Task: estimate the r2SCAN result for an atomically thin sheet of SnSiCS (remark: doubtful).
Answer: electron affinity 3.41 eV

Task: estimate the r²SCAN+D4 result for a sheet of LuInAsCl (remark: doubtful).
Answer: electron affinity 3.02 eV